| compound | symmetry | system | theory | calculated energy band gap [eV] | experimental value |
|---|---|---|---|---|---|
| Ti | P6/mmm | (11-20) surface, 6.8 Å film | PW91 | 0.0 | bulk Ti (hexagonal): band gap 0 eV (a metal, no gap) |
| Cd2ZnS3 | F222 | - | HSE06@PBE | 2.3 | - |
| (11-20) InGaPSb surface | R3m | 8.6 Å thick | PBEsol | 0.9 | - |
| (10-10) hexagonal zinc(II) sulfide surface | - | 6.7 Å thick | HSE06@PBE | 3.5 | bulk ZnS (2H, P63mc): band gap 3.91 eV (2 K, gap at Gamma) |
| umangite (Cu3Se2) | - | (100) face, 12.8 Å thick | PBEsol | 0.0 | - |
| (11-20) InAlPBi surface | R3m | 8.6 Å thick | PBEsol | 0.8 | - |
| W2Mo5 | C2/m | (100) surface, 14.0 Å film | PBEsol | 0.0 | - |
| ZnCdAl4O8 | F-43m | - | HSE06@PBE | 4.7 | - |